First-principles data

hafnon (hafnium silicate), antimony dopant on a hafnium site, charge -1, atom: Sb with 8 O at 2.24 to 2.42 Å, part of the defect by r²SCAN ΔSCF (remark: such values missed their lab check, which had only other elements) => Sb 3d core-level binding energy shift relative to substitutional Sb on the Hf site in charge state +1 -2.89 eV, initial-state Sb 3d binding-energy shift with respect to the Sb_Hf defect with charge +1 -3.23 eV, final-state component of the Sb 3d CLS (vs. Sb_Hf with q = +1) 0.34 eV
wurtzite GaN [P63mc], Sb on N's site, charge 0, atom: Sb with 4 Ga at 2.37 to 2.38 Å, part of the defect by HSE06 ΔSCF on r²SCAN geometries (remark: such values missed their lab check, which had only other elements) => Sb 3d core-level binding energy shift relative to substitutional Sb on the Ga site in charge state +2 -4.81 eV
diamond cubic Si [Fd-3m], N on Si's site next to Sb on Si's site, charge 0, atom: Sb with 3 Si at 2.54 to 2.55 Å and 1 N at 3.06 Å, part of the defect by r²SCAN ΔSCF (remark: such values missed their lab check, which had only other elements; one k-point can split like atoms by about 0.3 eV) => Sb 3d core-level binding energy shift relative to substitutional Sb on the Si site in charge state +1 -1.20 eV, initial-state Sb 3d binding-energy shift with respect to the Sb_Si defect with charge +1 -1.18 eV, final-state component of the Sb 3d CLS (vs. Sb_Si with q = +1) -0.02 eV
rutile tin dioxide, complex of a nitrogen dopant on an oxygen site and an antimony dopant on a tin site, charge 0, atom: Sb with 1 N at 1.96 Å and 5 O at 2.03 Å, part of the defect by HSE06 ΔSCF on r²SCAN geometries (remark: such values missed their lab check, which had only other elements) => Sb 3d core-level binding energy shift relative to substitutional Sb on the Sn site in charge state +1 -0.87 eV
zinc oxide, antimony dopant on a zinc site, charge +1, atom: Sb with 4 O at 2.04 to 2.13 Å, part of the defect by r²SCAN ΔSCF (remark: such values missed their lab check, which had only other elements) => Sb 3d core-level binding energy shift relative to substitutional Sb on the Zn site in charge state +3 -1.85 eV, initial-state Sb 3d binding-energy shift with respect to the Sb_Zn defect with charge +3 -1.77 eV, final-state component of the Sb 3d CLS (vs. Sb_Zn with q = +3) -0.08 eV
Al2O3 on Ga-terminated GaSb(001), Sb atom (bonded to 3 Ga at 2.61 to 2.68 Å; 2.1 Å into the GaSb from the interface) in a stack by r²SCAN ΔSCF on HSE06 geometries (remark: atoms' shifts narrowly missed their lab check; one small model of the interface) => Sb 3d binding energy shift relative to the average inside the GaSb layer -0.52 eV